Within rev-vdW-DF2, the band of the antisymmetric N-H stretch of NH2 bonded to Si (2 modes per cell) at the reacting site before the step N-H* + Hf(NEtMe)4 → N-Hf(NEtMe)3* + HNEtMe on Si(100)-(2×1), with one NH2 and one H on each dimer, and every NH2 on the same side of the row (1.2 nm² cell) is found to have a mean length of the stretching bonds of 1.023 Å.

The band of the C-H stretch of CH3 bonded to Si (the higher in wavenumber of 2 such; one mode per cell) at the reacting site after the step SiMe3Cl → SiMe3* + Cl* on clean (0001) face of α-phase Al2O3 (1.4 nm² cell) was studied in rev-vdW-DF2 (remark: other bonds also changed, which the equation doesn't show; the product may have lower forms), where its mean length of the stretching bonds equals 1.107 Å.

The band of the Ru-O stretch of O bonded to Mo and Ru (the lower in wavenumber of 2 such; one mode per cell) at the reacting site before the step MoO2Cl* → MoO2* + Cl* (earlier: MoO2Cl2 dissociates at its bond to Cl) on adsorbate-free Ru(0001) (1.0 nm² cell) was studied in rev-vdW-DF2, where its mean length of the stretching bonds equals 2.087 Å.

The band of the Si-N stretch of NH2 bonded to Hf and Si (mixed with the motion of the slab's own bonds; symmetric Si-N stretch of N bonded to Hf and two Si; 5 modes per cell) at the reacting site after the step N-HfCl2(NH2)* + NH3 → N-HfCl(NH2)2* + HCl (earlier: HfCl4 binds at N-H and loses Cl as HCl, then NH3 replaces the grafted group's Cl with NH2, releasing HCl) on β-Si3N4(0001) functionalized with NH2 at 6.0/nm² and NH at 6.0/nm² (1.5 nm² cell) was studied in PBEsol (remark: the product may have lower forms), where its mean length of the stretching bonds equals 1.759 Å.

The band of the Ge-H stretch of GeH bonded to three Ge (4 modes per cell) at the reacting site after the step Ge-H* + Hf(NMe2)4 → Ge-Hf(NMe2)3* + HNMe2 on Ge(111) with each topmost Ge atom capped by a single H (1.2 nm² cell) was studied in PBEsol (remark: the product may have lower forms), where its mean length of the stretching bonds equals 1.557 Å.

Within rev-vdW-DF2, the band of the antisymmetric Si-O stretch of O bonded to two Si (one mode per cell) at the reacting site before the step O-H* + O-SiH3* → (O)2SiH2* + H2 (earlier: SiH3(NiPr2) binds at O-H and loses NiPr2 as HNiPr2) on amorphous SiO2 surface carrying 4.1 × 10¹⁴ OH/cm² (1.5 nm² cell) (remark: one small patch, and a learned potential made the glass) is found to have a mean length of the stretching bonds of 1.654 Å.

The band of the antisymmetric Hf-Cl stretch of Cl bonded to Hf and In (one mode per cell) at the reacting site after the step HfCl4 → HfCl3* + Cl* on InP(110), clean surface (1.5 nm² cell) was studied in r2SCAN+rVV10 (remark: the product may have lower forms), where its mean length of the stretching bonds equals 2.337 Å.

Within PBEsol, the band of the Hf-F stretch of F bonded to Hf and Mo (mixed with the skeletal bend at Mo bonded to five F and two O; Hf-O stretch of OH bonded to two Hf; the lower in wavenumber of 2 such; one mode per cell) at the reacting site before the step O-MoF5* + H2O → O-MoF4(OH)* + HF (earlier: MoF6 binds at O-H and loses F as HF) on (-111) facet of monoclinic HfO2 hydroxylated to 2.3 terminal and 2.3 bridging OH sites per nm² (1.3 nm² cell) (remark: other bonds also changed, which the equation doesn't show) is found to have a mean length of the stretching bonds of 2.177 Å.